First-principles data

We ran HSE on the (121) twin boundary in monoclinic HfO2 (remark: not checked against measurements) and found that its grain boundary energy is 1.456 J/m². When an O atom (bonded to 2 In and 1 Ga; 3.34 Å from the defect) at an O vacancy (charge 0; the missing O was bonded to 2 In and 1 Ga; nearest metals In at 1.6 Å, In at 1.8 Å, In at 2.7 Å, Ga at 2.8 Å and Ga at 3.4 Å) in amorphous In-Ga-Zn oxide (In:Ga:Zn = 2:1:1) is calculated with HSE06 on r²SCAN geometries (remark: such values missed their lab check; a learned potential made the glass), the quadrupole coupling C_Q of ¹⁷O is 6.28 MHz.